First-principles data

HSE06-D3(BJ)//r2SCAN+rVV10 run on (0001) face of beta-Si₃N₄ bearing 6.0 fluorine atoms and 6.0 NH per square nanometer, reaction Si* + F* + HBr(g) → SiBr* + HF(g) at a top Si atom (originally bonded to 3 N and 1 F), 1.50 nm² cell (remark: not checked against measurements) finished: ligand uptake energy (negative = exothermic) = 0.50 eV